DFT results

tetragonal ZrNbSe₄ [I4̄m2, #119], -0.5% uniaxial strain along [001] by PBEsol -> E_strain 0.113 meV per atom, tension-positive uniaxial stress -0.367 GPa